Computed values

| formula | symmetry | theory | result |
|---|---|---|---|
| monoclinic Zn2Ga8Al | C2/m, monoclinic | r²SCAN | imaginary dielectric function ε2 (interband only) at 0.5 eV 141; imaginary dielectric function ε2 (interband only) at 0.75 eV 84; imaginary dielectric function ε2 (interband only) at 1 eV 70; imaginary dielectric function ε2 (interband only) at 1.25 eV 58; imaginary dielectric function ε2 (interband only) at 1.5 eV 49; imaginary dielectric function ε2 (interband only) at 2 eV 36 |
| orthorhombic YRu2RhB2 | Cmmm, orthorhombic | r²SCAN | imaginary dielectric function ε2 (interband only) at 3 eV 17; imaginary dielectric function ε2 (interband only) at 5 eV 9.3 |
| orthorhombic TiNiP2 | Pnma, orthorhombic | r²SCAN | imaginary dielectric function ε2 (interband only) at 0.5 eV 65; imaginary dielectric function ε2 (interband only) at 0.75 eV 39; imaginary dielectric function ε2 (interband only) at 1 eV 30; imaginary dielectric function ε2 (interband only) at 1.25 eV 25; imaginary dielectric function ε2 (interband only) at 1.5 eV 24; imaginary dielectric function ε2 (interband only) at 2 eV 18 |
| orthorhombic Ca4AgInN2 | Amm2, orthorhombic | r²SCAN | imaginary dielectric function ε2 (interband only) at 3 eV 6.0; imaginary dielectric function ε2 (interband only) at 5 eV 4.0 |
| rhombohedral Zr3Al4C6 | R-3m, rhombohedral | r²SCAN | imaginary dielectric function ε2 (interband only) at 3 eV 6.9; imaginary dielectric function ε2 (interband only) at 5 eV 7.0 |
| Ba2Pt4InSn | P-3m1 | r²SCAN | imaginary dielectric function ε2 (interband only) at 0.5 eV 68; imaginary dielectric function ε2 (interband only) at 0.75 eV 26; imaginary dielectric function ε2 (interband only) at 1 eV 11; imaginary dielectric function ε2 (interband only) at 1.25 eV 10; imaginary dielectric function ε2 (interband only) at 1.5 eV 11; imaginary dielectric function ε2 (interband only) at 2 eV 7.0 |
| tetragonal SrCoGa6 | P4/mmm, tetragonal | r²SCAN | imaginary dielectric function ε2 (interband only) at 3 eV 19; imaginary dielectric function ε2 (interband only) at 5 eV 7.2 |
| orthorhombic Sr2AuSn6 | Amm2, orthorhombic | r²SCAN | imaginary dielectric function ε2 (interband only) at 0.5 eV 44; imaginary dielectric function ε2 (interband only) at 0.75 eV 44; imaginary dielectric function ε2 (interband only) at 1 eV 35; imaginary dielectric function ε2 (interband only) at 1.25 eV 26; imaginary dielectric function ε2 (interband only) at 1.5 eV 22; imaginary dielectric function ε2 (interband only) at 2 eV 18 |
| CaPdAg4 | F-43m | r²SCAN | imaginary dielectric function ε2 (interband only) at 3 eV 7.8; imaginary dielectric function ε2 (interband only) at 5 eV 5.4 |
| hexagonal Sc2Co3Zn | P63/mmc, hexagonal | r²SCAN | imaginary dielectric function ε2 (interband only) at 0.5 eV 61; imaginary dielectric function ε2 (interband only) at 0.75 eV 35; imaginary dielectric function ε2 (interband only) at 1 eV 40; imaginary dielectric function ε2 (interband only) at 1.25 eV 38; imaginary dielectric function ε2 (interband only) at 1.5 eV 29; imaginary dielectric function ε2 (interband only) at 2 eV 24 |
| orthorhombic Pd3InSb2 | Cmcm, orthorhombic | r²SCAN | imaginary dielectric function ε2 (interband only) at 0.5 eV 96; imaginary dielectric function ε2 (interband only) at 0.75 eV 51; imaginary dielectric function ε2 (interband only) at 1 eV 39; imaginary dielectric function ε2 (interband only) at 1.25 eV 32; imaginary dielectric function ε2 (interband only) at 1.5 eV 23; imaginary dielectric function ε2 (interband only) at 2 eV 15 |
| tetragonal Y3ScIn12 | P4/mmm, tetragonal | r²SCAN | imaginary dielectric function ε2 (interband only) at 0.5 eV 48; imaginary dielectric function ε2 (interband only) at 0.75 eV 20; imaginary dielectric function ε2 (interband only) at 1 eV 37; imaginary dielectric function ε2 (interband only) at 1.25 eV 43; imaginary dielectric function ε2 (interband only) at 1.5 eV 39; imaginary dielectric function ε2 (interband only) at 2 eV 28 |
| rhombohedral Np2Ir3Zn | R-3m, rhombohedral | r²SCAN | imaginary dielectric function ε2 (interband only) at 3 eV 21; imaginary dielectric function ε2 (interband only) at 5 eV 9.3 |
| ThTiSi3 | P63/mmc | r²SCAN | imaginary dielectric function ε2 (interband only) at 0.5 eV 53; imaginary dielectric function ε2 (interband only) at 0.75 eV 29; imaginary dielectric function ε2 (interband only) at 1 eV 16; imaginary dielectric function ε2 (interband only) at 1.25 eV 22; imaginary dielectric function ε2 (interband only) at 1.5 eV 23; imaginary dielectric function ε2 (interband only) at 2 eV 23 |
| Zr2MnRh | P4/mmm | r²SCAN | imaginary dielectric function ε2 (interband only) at 3 eV 12; imaginary dielectric function ε2 (interband only) at 5 eV 11 |
| cubic ZrMoFe4 | F-43m, cubic | r²SCAN | imaginary dielectric function ε2 (interband only) at 3 eV 18; imaginary dielectric function ε2 (interband only) at 5 eV 9.7 |
| Y3Pt3Ga8 | C2/m | r²SCAN | imaginary dielectric function ε2 (interband only) at 3 eV 16; imaginary dielectric function ε2 (interband only) at 5 eV 8.5 |
| Ca2Ir2In3Al | Cm | r²SCAN | imaginary dielectric function ε2 (interband only) at 3 eV 13; imaginary dielectric function ε2 (interband only) at 5 eV 5.3 |
| tetragonal VRuRh6 | P4/mmm, tetragonal | r²SCAN | imaginary dielectric function ε2 (interband only) at 0.5 eV 157; imaginary dielectric function ε2 (interband only) at 0.75 eV 134; imaginary dielectric function ε2 (interband only) at 1 eV 90; imaginary dielectric function ε2 (interband only) at 1.25 eV 67; imaginary dielectric function ε2 (interband only) at 1.5 eV 63; imaginary dielectric function ε2 (interband only) at 2 eV 48 |
| ZrTi2 | Cmcm | r²SCAN | imaginary dielectric function ε2 (interband only) at 3 eV 16; imaginary dielectric function ε2 (interband only) at 5 eV 7.9 |
| MnCo5Ga2 | I4/mmm | r²SCAN | imaginary dielectric function ε2 (interband only) at 3 eV 14; imaginary dielectric function ε2 (interband only) at 5 eV 7.5 |
| TaV2 | P63/mmc | r²SCAN | imaginary dielectric function ε2 (interband only) at 3 eV 19; imaginary dielectric function ε2 (interband only) at 5 eV 16 |
| tetragonal Sc2Pd9Pt | P4/mmm, tetragonal | r²SCAN | imaginary dielectric function ε2 (interband only) at 0.5 eV 73; imaginary dielectric function ε2 (interband only) at 0.75 eV 58; imaginary dielectric function ε2 (interband only) at 1 eV 51; imaginary dielectric function ε2 (interband only) at 1.25 eV 34; imaginary dielectric function ε2 (interband only) at 1.5 eV 27; imaginary dielectric function ε2 (interband only) at 2 eV 17 |
| rhombohedral Sc8SiTe4Se3 | R-3m, rhombohedral | r²SCAN | imaginary dielectric function ε2 (interband only) at 0.5 eV 32; imaginary dielectric function ε2 (interband only) at 0.75 eV 10; imaginary dielectric function ε2 (interband only) at 1 eV 7.6; imaginary dielectric function ε2 (interband only) at 1.25 eV 14; imaginary dielectric function ε2 (interband only) at 1.5 eV 11; imaginary dielectric function ε2 (interband only) at 2 eV 7.9 |